Relaxed structures from a DFT study of In on Ga's site next to a vacancy of N in GaN (P63mc)

They can include metastable forms and reference structures, such as a clean host or a free molecule. Learned potentials proposed many of the starting structures, and made any amorphous part.

A periodic cell (Ga149InN149, charge +2, net moment 1 μB), relaxed in HSE06:
299
Lattice="15.9242 0 0 -7.9621 13.7908 0 0 0 15.534" pbc="T T T"
Ga 6.417 1.848 0.005
Ga 9.554 1.844 -0.001
Ga 12.691 1.848 0.005
Ga -1.621 4.628 0.005
Ga 1.592 4.61 0.021
Ga 4.805 4.628 0.005
Ga 7.97 4.605 -0.001
Ga 11.139 4.605 -0.001
Ga 0.002 7.358 0
Ga 3.182 7.358 0
Ga -3.131 12.85 0.009
Ga 6.315 12.85 0.009
Ga 0.016 12.866 0.001
Ga 3.168 12.866 0.001
Ga -0.224 1.958 0.098
Ga 3.408 1.957 0.098
N 9.554 1.842 1.949
N 7.961 4.6 1.949
N 11.147 4.6 1.949
N -3.186 7.358 1.948
N 6.37 7.358 1.948
N 9.554 7.362 1.947
N -4.778 10.125 1.948
N -1.592 10.114 1.948
N 1.592 10.114 1.949
N 4.776 10.114 1.948
N 7.962 10.125 1.948
N -0.003 1.845 1.973
N 3.187 1.845 1.973
N 6.368 1.84 1.952
N 12.741 1.84 1.952
N -1.592 4.598 1.951
N 1.592 4.597 1.962
N 4.776 4.598 1.951
N -0.001 7.354 1.95
N 3.185 7.354 1.95
N -3.181 12.873 1.954
N 0.002 12.874 1.951
N 3.182 12.874 1.951
N 6.365 12.873 1.955
N -6.37 12.901 2.066
Ga 4.803 0.904 2.62
Ga 7.969 0.918 2.593
Ga 11.139 0.918 2.593
Ga 14.306 0.904 2.62
Ga -0.003 3.71 2.622
Ga 3.187 3.71 2.622
Ga 6.376 3.683 2.595
Ga 9.554 3.681 2.589
Ga 12.733 3.683 2.595
Ga -1.595 6.446 2.592
Ga 4.779 6.446 2.592
Ga 7.964 6.44 2.587
Ga 11.145 6.44 2.587
Ga 1.592 6.45 2.596
Ga -3.183 9.196 2.588
Ga 0.001 9.196 2.588
Ga 3.183 9.196 2.588
Ga 6.367 9.196 2.587
Ga 9.554 9.198 2.588
Ga -4.759 11.947 2.619
Ga -1.581 11.946 2.594
Ga 1.592 11.95 2.59
Ga 4.765 11.946 2.594
Ga 7.943 11.947 2.619
Ga 1.592 0.941 2.65
N 7.962 0.921 4.54
N 11.146 0.921 4.54
N 6.37 3.68 4.541
N 9.554 3.679 4.539
N 12.739 3.68 4.541
N -1.593 6.437 4.54
N 1.592 6.437 4.543
N 4.777 6.437 4.54
N 7.962 6.438 4.537
N 11.146 6.438 4.537
N -3.185 9.196 4.537
N 0 9.194 4.538
N 3.184 9.194 4.538
N 6.369 9.196 4.537
N 9.554 9.198 4.538
N -1.591 11.953 4.541
N 1.592 11.952 4.54
N 4.775 11.954 4.541
N 1.592 0.938 4.577
N 4.776 0.922 4.556
N 14.332 0.922 4.556
N -0.002 3.681 4.557
N 3.186 3.681 4.557
N -4.773 11.955 4.561
N 7.958 11.955 4.561
Ga -0.008 1.847 5.204
Ga 3.192 1.847 5.204
Ga 6.378 1.844 5.183
Ga 9.554 1.842 5.178
Ga 12.73 1.844 5.183
Ga -1.602 4.605 5.185
Ga 1.592 4.607 5.191
Ga 4.786 4.605 5.185
Ga 7.965 4.601 5.177
Ga 11.143 4.601 5.177
Ga -3.187 7.357 5.175
Ga -0.002 7.359 5.179
Ga 3.186 7.359 5.179
Ga 6.371 7.357 5.175
Ga 9.554 7.356 5.173
Ga -4.777 10.108 5.181
Ga -1.591 10.112 5.176
Ga 1.592 10.113 5.176
Ga 4.775 10.112 5.176
Ga 7.961 10.108 5.181
Ga -6.37 12.872 5.189
Ga -3.177 12.868 5.19
Ga 0.003 12.872 5.178
Ga 3.181 12.872 5.178
Ga 6.361 12.868 5.19
N 6.373 1.842 7.132
N 9.554 1.841 7.129
N 12.735 1.842 7.132
N -1.595 4.599 7.134
N 1.592 4.599 7.138
N 4.779 4.599 7.134
N 7.962 4.598 7.128
N 11.146 4.598 7.128
N -3.185 7.354 7.127
N -0.001 7.355 7.13
N 3.185 7.355 7.13
N 6.369 7.354 7.127
N 9.554 7.354 7.125
N -4.777 10.11 7.131
N -1.591 10.112 7.126
N 1.592 10.113 7.127
N 4.776 10.112 7.126
N 7.961 10.11 7.131
N -6.37 12.874 7.145
N -3.181 12.872 7.137
N 0.001 12.873 7.128
N 3.183 12.873 7.128
N 6.365 12.872 7.137
N -0.002 1.841 7.154
N 3.186 1.841 7.154
Ga 1.592 0.919 7.773
Ga 4.79 0.919 7.762
Ga 7.966 0.919 7.764
Ga 11.142 0.919 7.764
Ga 14.319 0.919 7.762
Ga -0.004 3.689 7.766
Ga 3.188 3.689 7.766
Ga 6.374 3.681 7.766
Ga 9.554 3.679 7.763
Ga 12.734 3.681 7.766
Ga -1.594 6.44 7.765
Ga 1.592 6.443 7.767
Ga 4.778 6.44 7.765
Ga 7.962 6.437 7.762
Ga 11.146 6.437 7.762
Ga -3.181 9.191 7.761
Ga 0.001 9.194 7.763
Ga 3.183 9.194 7.763
Ga 6.365 9.191 7.761
Ga 9.554 9.189 7.76
Ga -4.771 11.945 7.758
Ga -1.584 11.947 7.762
Ga 4.769 11.947 7.762
Ga 7.955 11.945 7.758
Ga 1.592 11.95 7.761
N 4.789 0.918 9.718
N 7.964 0.918 9.717
N 11.144 0.918 9.717
N 14.32 0.918 9.718
N -0.002 3.686 9.723
N 3.186 3.686 9.723
N 6.37 3.678 9.721
N 9.554 3.678 9.717
N 12.738 3.678 9.721
N -1.592 6.436 9.719
N 1.592 6.435 9.721
N 4.776 6.436 9.719
N 7.962 6.435 9.716
N 11.147 6.435 9.716
N -3.179 9.189 9.713
N 0.001 9.192 9.716
N 3.183 9.192 9.716
N 6.364 9.189 9.713
N 9.554 9.19 9.712
N -4.768 11.944 9.717
N -1.586 11.948 9.714
N 1.592 11.949 9.714
N 4.77 11.948 9.714
N 7.952 11.944 9.717
N 1.592 0.916 9.76
Ga 9.554 1.841 10.349
Ga -0.032 1.854 10.307
Ga 3.216 1.854 10.307
Ga -3.186 7.353 10.349
Ga 6.37 7.353 10.349
Ga 9.554 7.351 10.35
Ga -4.773 10.094 10.339
Ga -1.589 10.109 10.349
Ga 1.592 10.112 10.349
Ga 4.773 10.109 10.349
Ga 7.957 10.094 10.339
Ga -6.37 12.83 10.306
Ga -3.17 12.866 10.337
Ga 0.005 12.869 10.348
Ga 3.179 12.869 10.348
Ga 6.354 12.866 10.337
Ga 6.383 1.842 10.35
Ga 12.725 1.842 10.35
Ga -1.602 4.605 10.352
Ga 1.592 4.605 10.351
Ga 4.786 4.605 10.352
Ga 7.965 4.6 10.351
Ga 11.143 4.6 10.351
Ga -0.001 7.357 10.351
Ga 3.185 7.357 10.351
N -0.015 1.841 12.31
N 3.199 1.841 12.31
N 6.371 1.84 12.309
N 9.554 1.842 12.304
N 12.737 1.84 12.309
N -1.592 4.592 12.311
N 1.592 4.591 12.313
N 4.776 4.592 12.311
N 7.962 4.597 12.306
N 11.147 4.597 12.306
N -3.184 7.35 12.303
N 6.368 7.35 12.303
N 0.001 7.351 12.306
N 3.183 7.351 12.306
N 9.554 7.354 12.305
N -4.774 10.098 12.292
N -1.591 10.11 12.304
N 1.592 10.111 12.304
N 4.775 10.11 12.304
N 7.958 10.098 12.292
N -6.37 12.837 12.317
N -3.169 12.874 12.291
N 0.004 12.872 12.301
N 3.18 12.872 12.301
N 6.353 12.874 12.291
Ga 1.592 0.909 12.583
Ga 4.8 0.906 12.927
Ga 7.97 0.916 12.934
Ga 11.139 0.916 12.934
Ga 14.308 0.906 12.927
Ga -0.002 3.692 12.932
Ga 3.186 3.692 12.932
Ga 6.376 3.68 12.939
Ga 9.554 3.679 12.939
Ga 12.732 3.68 12.939
Ga -1.593 6.439 12.936
Ga 1.592 6.442 12.942
Ga 4.777 6.439 12.936
Ga 7.963 6.436 12.939
Ga 11.146 6.436 12.939
Ga -3.178 9.185 12.936
Ga 0.003 9.192 12.939
Ga 3.181 9.192 12.939
Ga 6.362 9.185 12.936
Ga 9.554 9.189 12.935
Ga -4.73 11.922 12.907
Ga -1.575 11.945 12.935
Ga 1.592 11.948 12.937
Ga 4.759 11.945 12.935
Ga 7.914 11.922 12.907
N -4.671 11.922 14.843
N 7.855 11.922 14.844
N 4.788 0.909 14.891
N 7.97 0.914 14.89
N 11.139 0.914 14.89
N 14.32 0.909 14.891
N 0.007 3.673 14.895
N 3.177 3.673 14.895
N 6.369 3.677 14.898
N 9.554 3.678 14.894
N 12.74 3.677 14.898
N -1.589 6.438 14.891
N 1.592 6.424 14.897
N 4.773 6.438 14.892
N 7.962 6.439 14.893
N 11.147 6.439 14.893
N -3.175 9.187 14.891
N 0.004 9.188 14.892
N 3.18 9.188 14.892
N 6.36 9.187 14.891
N 9.554 9.207 14.892
N -1.563 11.947 14.889
N 1.592 11.946 14.891
N 4.748 11.948 14.89
Ga -3.186 7.356 15.532
Ga 6.371 7.355 15.532
Ga 9.554 7.359 15.53
Ga -4.763 10.094 15.532
Ga -1.583 10.107 15.53
Ga 1.592 10.11 15.531
Ga 4.767 10.107 15.53
Ga 7.947 10.094 15.532
In -6.37 12.959 15.494

A periodic cell (Ga149InN149, charge +1), relaxed in HSE06:
299
Lattice="15.9242 0 0 -7.9621 13.7908 0 0 0 15.534" pbc="T T T"
Ga 6.39 1.844 0.004
Ga 9.554 1.843 -0.001
Ga 12.718 1.844 0.004
Ga -0.085 1.878 0.043
Ga 3.269 1.878 0.043
Ga -1.605 4.605 0.004
Ga 1.592 4.602 0.013
Ga 4.789 4.605 0.004
Ga 7.966 4.603 -0.001
Ga 11.142 4.603 -0.001
Ga 0.001 7.355 0
Ga 3.183 7.355 0
Ga -3.148 12.853 0
Ga 0.011 12.869 0
Ga 3.173 12.869 0
Ga 6.332 12.853 0
N -3.186 7.357 1.949
N 6.369 7.357 1.949
N 9.554 7.361 1.948
N -4.779 10.124 1.948
N -1.592 10.114 1.948
N 1.592 10.113 1.95
N 4.776 10.114 1.948
N 7.963 10.124 1.948
N 0.003 1.842 1.963
N 3.181 1.842 1.963
N 6.368 1.84 1.952
N 9.554 1.842 1.95
N 12.74 1.84 1.952
N -1.592 4.597 1.952
N 1.592 4.597 1.958
N 4.776 4.597 1.952
N 7.961 4.599 1.95
N 11.147 4.599 1.95
N 0 7.354 1.951
N 3.184 7.354 1.951
N -6.37 12.905 2.036
N -3.181 12.873 1.95
N 0.001 12.873 1.952
N 3.183 12.873 1.952
N 6.365 12.873 1.951
Ga 1.592 0.934 2.649
Ga 4.789 0.911 2.601
Ga 7.965 0.919 2.59
Ga 11.143 0.919 2.59
Ga 14.319 0.911 2.601
Ga -0.002 3.694 2.605
Ga 3.186 3.694 2.605
Ga 6.373 3.681 2.592
Ga 9.554 3.681 2.588
Ga 12.735 3.681 2.592
Ga -1.595 6.442 2.589
Ga 1.592 6.444 2.593
Ga 4.779 6.442 2.589
Ga 7.963 6.44 2.586
Ga 11.145 6.44 2.586
Ga -3.187 9.198 2.584
Ga 0 9.195 2.587
Ga 3.184 9.195 2.587
Ga 6.371 9.198 2.584
Ga 9.554 9.201 2.585
Ga -1.587 11.95 2.59
Ga 4.771 11.95 2.59
Ga -4.775 11.957 2.597
Ga 1.592 11.951 2.589
Ga 7.959 11.957 2.597
N 4.775 0.922 4.547
N 7.962 0.921 4.54
N 11.146 0.921 4.54
N 14.333 0.922 4.547
N -0.001 3.68 4.549
N 3.185 3.68 4.549
N 6.369 3.679 4.542
N 9.554 3.679 4.54
N 12.739 3.679 4.542
N -1.593 6.437 4.54
N 1.592 6.436 4.543
N 4.777 6.437 4.54
N 7.962 6.437 4.538
N 11.146 6.437 4.538
N -3.185 9.195 4.537
N 0 9.194 4.539
N 3.184 9.194 4.539
N 6.369 9.195 4.537
N 9.554 9.197 4.538
N -1.592 11.953 4.541
N 1.592 11.952 4.54
N 4.776 11.953 4.541
N 1.592 0.936 4.58
N -4.774 11.955 4.55
N 7.958 11.955 4.55
Ga -0.007 1.846 5.198
Ga 3.191 1.846 5.198
Ga 6.373 1.842 5.179
Ga 9.554 1.841 5.177
Ga 12.735 1.842 5.179
Ga -1.598 4.602 5.181
Ga 1.592 4.602 5.185
Ga 4.782 4.602 5.181
Ga 7.963 4.6 5.176
Ga 11.145 4.6 5.176
Ga -3.187 7.357 5.174
Ga -0.001 7.357 5.177
Ga 3.185 7.357 5.177
Ga 6.371 7.357 5.174
Ga 9.554 7.357 5.173
Ga -4.777 10.113 5.176
Ga -1.593 10.113 5.174
Ga 1.592 10.113 5.175
Ga 4.776 10.113 5.174
Ga 7.961 10.112 5.176
Ga -6.37 12.87 5.181
Ga -3.182 12.87 5.182
Ga 0.001 12.872 5.176
Ga 3.183 12.872 5.176
Ga 6.366 12.87 5.182
N -0.003 1.841 7.147
N 3.187 1.841 7.147
N 6.371 1.84 7.131
N 9.554 1.84 7.129
N 12.737 1.84 7.131
N -1.594 4.597 7.133
N 1.592 4.597 7.136
N 4.778 4.597 7.133
N 7.962 4.597 7.129
N 11.146 4.597 7.129
N -3.185 7.354 7.127
N -0.001 7.354 7.13
N 3.185 7.354 7.13
N 6.369 7.354 7.127
N 9.554 7.354 7.126
N -4.777 10.112 7.129
N -1.592 10.112 7.126
N 1.592 10.112 7.128
N 4.776 10.112 7.126
N 7.961 10.112 7.129
N -6.37 12.872 7.138
N -3.183 12.872 7.134
N 0.001 12.872 7.128
N 3.183 12.872 7.128
N 6.367 12.872 7.134
Ga 1.592 0.918 7.767
Ga 4.784 0.919 7.765
Ga 7.964 0.919 7.764
Ga 11.144 0.919 7.764
Ga 14.324 0.919 7.765
Ga -0.003 3.684 7.769
Ga 3.187 3.684 7.769
Ga 6.372 3.679 7.766
Ga 9.554 3.679 7.764
Ga 12.736 3.679 7.766
Ga -1.594 6.438 7.765
Ga 1.592 6.439 7.766
Ga 4.778 6.438 7.765
Ga 7.962 6.436 7.763
Ga 11.146 6.436 7.763
Ga -3.183 9.192 7.761
Ga 0 9.194 7.763
Ga 3.184 9.194 7.763
Ga 6.367 9.192 7.761
Ga 9.554 9.191 7.76
Ga -4.774 11.948 7.76
Ga -1.588 11.949 7.762
Ga 4.772 11.949 7.762
Ga 7.958 11.948 7.76
Ga 1.592 11.951 7.762
N 1.592 0.916 9.737
N 4.782 0.919 9.721
N 7.963 0.919 9.718
N 11.145 0.919 9.718
N 14.327 0.919 9.721
N -0.001 3.679 9.726
N 3.185 3.679 9.726
N 6.37 3.677 9.72
N 9.554 3.678 9.718
N 12.738 3.677 9.72
N -1.592 6.434 9.719
N 1.592 6.434 9.72
N 4.776 6.434 9.719
N 7.961 6.435 9.717
N 11.147 6.435 9.717
N -3.181 9.19 9.714
N 0.001 9.192 9.717
N 3.183 9.192 9.717
N 6.365 9.19 9.714
N 9.554 9.19 9.712
N -4.773 11.947 9.718
N -1.588 11.949 9.714
N 1.592 11.95 9.715
N 4.772 11.949 9.714
N 7.957 11.947 9.718
Ga -0.013 1.842 10.331
Ga 3.197 1.842 10.331
Ga -4.775 10.101 10.343
Ga 7.959 10.101 10.343
Ga -6.37 12.85 10.328
Ga -3.176 12.868 10.342
Ga 0.003 12.87 10.35
Ga 3.181 12.87 10.35
Ga 6.36 12.868 10.342
Ga 6.377 1.84 10.353
Ga 9.554 1.84 10.351
Ga 12.732 1.84 10.353
Ga -1.598 4.6 10.354
Ga 1.592 4.601 10.354
Ga 4.782 4.6 10.354
Ga 7.964 4.598 10.352
Ga 11.145 4.598 10.352
Ga -3.185 7.353 10.351
Ga -0.001 7.355 10.353
Ga 3.185 7.355 10.353
Ga 6.369 7.353 10.351
Ga 9.554 7.353 10.351
Ga -1.591 10.11 10.35
Ga 1.592 10.112 10.351
Ga 4.775 10.11 10.35
N -0.005 1.835 12.317
N 3.189 1.835 12.317
N 6.37 1.839 12.309
N 9.554 1.84 12.306
N 12.739 1.839 12.309
N -1.591 4.591 12.311
N 1.592 4.592 12.312
N 4.775 4.591 12.311
N 7.961 4.596 12.307
N 11.147 4.596 12.307
N -3.183 7.35 12.306
N 0 7.351 12.307
N 3.184 7.351 12.307
N 6.367 7.35 12.306
N 9.554 7.354 12.305
N -4.775 10.101 12.293
N -1.592 10.11 12.305
N 1.592 10.111 12.305
N 4.776 10.11 12.305
N 7.959 10.101 12.294
N -6.37 12.849 12.314
N -3.172 12.873 12.293
N 0.003 12.872 12.303
N 3.181 12.872 12.303
N 6.356 12.873 12.293
Ga 1.592 0.91 12.772
Ga 4.793 0.908 12.936
Ga 7.966 0.917 12.939
Ga 11.142 0.917 12.939
Ga 14.315 0.908 12.936
Ga 0 3.685 12.938
Ga 3.185 3.685 12.938
Ga 6.373 3.678 12.942
Ga 9.554 3.678 12.941
Ga 12.735 3.678 12.942
Ga -1.593 6.436 12.941
Ga 1.592 6.439 12.943
Ga 4.777 6.436 12.941
Ga 7.962 6.436 12.941
Ga 11.146 6.436 12.941
Ga -3.182 9.188 12.941
Ga 0.001 9.192 12.941
Ga 3.183 9.192 12.941
Ga 6.366 9.188 12.941
Ga 9.554 9.191 12.938
Ga -4.742 11.928 12.921
Ga -1.581 11.947 12.938
Ga 1.592 11.949 12.94
Ga 4.765 11.947 12.938
Ga 7.926 11.928 12.921
N 4.779 0.914 14.895
N 7.964 0.918 14.894
N 11.144 0.918 14.894
N 14.33 0.914 14.895
N 0.011 3.662 14.897
N 3.173 3.661 14.897
N 6.368 3.677 14.897
N 9.554 3.679 14.895
N 12.74 3.677 14.897
N -1.589 6.43 14.895
N 1.592 6.426 14.897
N 4.773 6.43 14.895
N 7.962 6.438 14.895
N 11.146 6.438 14.895
N -3.183 9.191 14.894
N 0.002 9.188 14.894
N 3.182 9.188 14.894
N 6.367 9.191 14.894
N 9.554 9.205 14.892
N -4.7 11.939 14.855
N -1.568 11.948 14.89
N 1.592 11.948 14.893
N 4.752 11.948 14.89
N 7.884 11.939 14.855
In -6.37 13.145 15.433
Ga -3.186 7.356 15.532
Ga 6.37 7.356 15.532
Ga 9.554 7.363 15.53
Ga -4.777 10.121 15.529
Ga -1.588 10.108 15.529
Ga 1.592 10.111 15.531
Ga 4.772 10.108 15.53
Ga 7.961 10.121 15.529

A periodic cell (Ga149InN149, net moment 1 μB), relaxed in HSE06:
299
Lattice="15.9242 0 0 -7.9621 13.7908 0 0 0 15.534" pbc="T T T"
Ga 6.351 1.843 0.005
Ga 9.554 1.842 -0.001
Ga 12.758 1.843 0.004
Ga -1.596 4.603 0.005
Ga 1.592 4.613 0.011
Ga 4.78 4.603 0.005
Ga 7.962 4.598 0
Ga 11.147 4.598 0
Ga -0.001 7.362 0
Ga 3.185 7.362 0
Ga 0.006 12.875 0.001
Ga 3.179 12.875 0.001
Ga 0.046 1.893 0.083
Ga 3.139 1.893 0.083
N 9.554 7.361 1.947
N -4.78 10.128 1.943
N -1.593 10.119 1.947
N 4.778 10.119 1.947
N 7.964 10.128 1.943
N -3.181 12.88 1.949
N 6.365 12.88 1.949
N 6.37 1.844 1.956
N 9.554 1.843 1.952
N 12.739 1.844 1.956
N -0.014 1.862 2.022
N 3.199 1.862 2.021
N -1.594 4.606 1.957
N 1.592 4.608 1.964
N 4.778 4.606 1.957
N 7.962 4.6 1.953
N 11.147 4.6 1.953
N -3.187 7.362 1.951
N -0.001 7.362 1.954
N 3.186 7.362 1.954
N 6.372 7.362 1.951
N 1.592 10.118 1.951
N -6.37 12.921 1.996
N 0.002 12.876 1.953
N 3.183 12.876 1.953
Ga 1.592 0.946 2.641
Ga 4.789 0.919 2.606
Ga 7.964 0.923 2.588
Ga 11.145 0.923 2.588
Ga 14.32 0.92 2.607
Ga -0.004 3.706 2.62
Ga 3.188 3.706 2.62
Ga 6.37 3.683 2.593
Ga 9.554 3.681 2.589
Ga 12.739 3.683 2.593
Ga -1.596 6.447 2.59
Ga 1.592 6.449 2.594
Ga 4.781 6.447 2.59
Ga 7.963 6.441 2.585
Ga 11.145 6.441 2.585
Ga -3.189 9.204 2.58
Ga -0.001 9.201 2.586
Ga 3.186 9.201 2.586
Ga 6.374 9.204 2.58
Ga 9.554 9.204 2.577
Ga -4.786 11.971 2.576
Ga -1.592 11.956 2.586
Ga 1.592 11.956 2.589
Ga 4.777 11.956 2.586
Ga 7.971 11.971 2.576
N 7.963 0.923 4.542
N 11.146 0.923 4.542
N 6.37 3.681 4.545
N 9.554 3.679 4.542
N 12.739 3.681 4.545
N -1.593 6.44 4.543
N 1.592 6.443 4.547
N 4.778 6.44 4.543
N 7.962 6.437 4.539
N 11.147 6.437 4.539
N -3.184 9.196 4.534
N 0 9.197 4.54
N 3.184 9.197 4.54
N 6.369 9.196 4.534
N 9.554 9.195 4.531
N -4.775 11.956 4.537
N -1.59 11.954 4.538
N 1.592 11.955 4.542
N 4.775 11.954 4.538
N 7.96 11.956 4.537
N 1.592 0.935 4.582
N 4.782 0.922 4.555
N 14.327 0.922 4.555
N -0.001 3.692 4.565
N 3.186 3.692 4.565
Ga -0.007 1.848 5.19
Ga 3.192 1.848 5.191
Ga 6.374 1.842 5.183
Ga 9.554 1.841 5.179
Ga 12.735 1.842 5.183
Ga -1.598 4.605 5.188
Ga 1.592 4.608 5.195
Ga 4.783 4.605 5.188
Ga 7.963 4.6 5.178
Ga 11.146 4.6 5.178
Ga -3.187 7.359 5.174
Ga -0.001 7.36 5.179
Ga 3.186 7.36 5.179
Ga 6.371 7.359 5.174
Ga 9.554 7.358 5.171
Ga -4.777 10.115 5.165
Ga -1.593 10.115 5.173
Ga 1.592 10.116 5.176
Ga 4.778 10.115 5.173
Ga 7.962 10.115 5.165
Ga -6.37 12.872 5.172
Ga -3.183 12.871 5.175
Ga 0 12.874 5.176
Ga 3.184 12.874 5.176
Ga 6.368 12.871 5.175
N -0.004 1.841 7.14
N 3.188 1.841 7.14
N 6.373 1.84 7.135
N 9.554 1.839 7.133
N 12.736 1.84 7.135
N -1.595 4.597 7.139
N 1.592 4.599 7.144
N 4.779 4.597 7.139
N 7.962 4.595 7.132
N 11.147 4.595 7.132
N -3.184 7.352 7.127
N 0 7.355 7.133
N 3.185 7.355 7.133
N 6.369 7.352 7.127
N 9.554 7.35 7.124
N -4.776 10.105 7.117
N -1.591 10.112 7.125
N 1.592 10.113 7.129
N 4.776 10.112 7.125
N 7.96 10.105 7.117
N -6.37 12.865 7.127
N -3.18 12.871 7.126
N 0.001 12.873 7.13
N 3.183 12.873 7.129
N 6.364 12.871 7.126
Ga -4.77 11.943 7.745
Ga 7.955 11.943 7.745
Ga 1.592 0.916 7.757
Ga 4.78 0.918 7.765
Ga 7.963 0.919 7.77
Ga 11.146 0.919 7.77
Ga 14.328 0.918 7.765
Ga -0.001 3.678 7.773
Ga 3.186 3.678 7.773
Ga 6.371 3.677 7.772
Ga 9.554 3.677 7.768
Ga 12.738 3.677 7.772
Ga -1.593 6.436 7.769
Ga 1.592 6.439 7.772
Ga 4.777 6.436 7.769
Ga 7.962 6.434 7.764
Ga 11.147 6.434 7.764
Ga -3.183 9.19 7.759
Ga 0 9.194 7.766
Ga 3.185 9.194 7.766
Ga 6.368 9.19 7.759
Ga 9.554 9.19 7.753
Ga -1.59 11.95 7.762
Ga 4.774 11.95 7.762
Ga 1.592 11.952 7.765
N 1.592 0.903 9.71
N 4.778 0.916 9.717
N 7.961 0.918 9.724
N 11.148 0.918 9.724
N 14.331 0.916 9.717
N 0.002 3.671 9.726
N 3.182 3.671 9.726
N 6.368 3.672 9.726
N 9.554 3.674 9.722
N 12.74 3.672 9.726
N -1.589 6.429 9.722
N 1.592 6.433 9.724
N 4.774 6.429 9.722
N 7.961 6.43 9.718
N 11.148 6.43 9.718
N -3.178 9.183 9.71
N 0.001 9.19 9.719
N 3.183 9.19 9.719
N 6.362 9.183 9.71
N 9.554 9.184 9.705
N -4.759 11.933 9.691
N -1.587 11.947 9.714
N 1.592 11.95 9.718
N 4.771 11.947 9.714
N 7.944 11.933 9.691
Ga 0.004 1.827 10.346
Ga 3.181 1.827 10.346
Ga -4.774 10.098 10.337
Ga 7.958 10.098 10.337
Ga -6.37 12.832 10.291
Ga -3.18 12.867 10.341
Ga 6.365 12.867 10.341
Ga 6.366 1.833 10.362
Ga 9.554 1.836 10.359
Ga 12.743 1.833 10.362
Ga -1.59 4.591 10.359
Ga 1.592 4.594 10.358
Ga 4.775 4.591 10.359
Ga 7.961 4.593 10.357
Ga 11.148 4.593 10.357
Ga -3.183 7.348 10.354
Ga 6.367 7.348 10.354
Ga 9.554 7.349 10.351
Ga 0 7.353 10.357
Ga 3.184 7.353 10.357
Ga -1.592 10.109 10.352
Ga 1.592 10.112 10.354
Ga 4.777 10.109 10.352
Ga 0.001 12.869 10.354
Ga 3.184 12.869 10.354
N -6.37 12.769 12.217
N 0.018 1.821 12.307
N 3.167 1.821 12.307
N 6.357 1.831 12.319
N 9.554 1.835 12.313
N 12.752 1.831 12.319
N -1.584 4.584 12.314
N 1.592 4.594 12.312
N 4.769 4.585 12.314
N 7.959 4.589 12.311
N 11.15 4.589 12.311
N -3.179 7.341 12.306
N 6.364 7.341 12.306
N 9.554 7.343 12.304
N 0.001 7.352 12.31
N 3.184 7.352 12.31
N -4.768 10.079 12.285
N -1.592 10.11 12.305
N 1.592 10.112 12.307
N 4.776 10.11 12.305
N 7.953 10.079 12.285
N -3.176 12.872 12.291
N 0.002 12.871 12.306
N 3.183 12.871 12.306
N 6.361 12.872 12.291
Ga 1.593 0.814 12.88
Ga 7.958 0.917 12.945
Ga 11.151 0.917 12.945
Ga 0.01 3.661 12.942
Ga 3.175 3.661 12.942
Ga 6.365 3.672 12.947
Ga 9.554 3.674 12.945
Ga 12.744 3.672 12.947
Ga -1.587 6.427 12.944
Ga 1.592 6.434 12.946
Ga 4.772 6.427 12.944
Ga 7.96 6.43 12.943
Ga 11.149 6.43 12.943
Ga -3.18 9.18 12.941
Ga 0.001 9.193 12.943
Ga 3.184 9.193 12.943
Ga 6.364 9.18 12.941
Ga 9.554 9.185 12.932
Ga -4.754 11.917 12.902
Ga 7.938 11.917 12.902
Ga -1.59 11.951 12.939
Ga 1.592 11.952 12.943
Ga 4.775 11.951 12.939
Ga 4.757 0.912 12.953
Ga 14.352 0.912 12.953
N -4.694 11.925 14.84
N 7.879 11.925 14.84
N 4.718 0.937 14.916
N 7.951 0.925 14.901
N 11.158 0.925 14.9
N 14.391 0.937 14.916
N 0.009 3.686 14.899
N 3.175 3.686 14.899
N 6.365 3.679 14.901
N 9.554 3.678 14.899
N 12.744 3.679 14.901
N -1.589 6.435 14.898
N 1.592 6.443 14.9
N 4.774 6.435 14.898
N 7.961 6.435 14.896
N 11.147 6.435 14.896
N -3.181 9.188 14.894
N 0.001 9.198 14.896
N 3.184 9.198 14.896
N 6.366 9.188 14.894
N 9.554 9.198 14.886
N -1.575 11.959 14.892
N 1.592 11.957 14.896
N 4.759 11.959 14.892
In -6.37 13.178 15.348
Ga -3.185 7.356 15.531
Ga 6.37 7.356 15.531
Ga 9.554 7.36 15.527
Ga -4.778 10.123 15.522
Ga -1.594 10.118 15.527
Ga 1.592 10.118 15.532
Ga 4.778 10.118 15.527
Ga 7.962 10.124 15.521
Ga -3.167 12.87 15.527
Ga 6.351 12.87 15.527
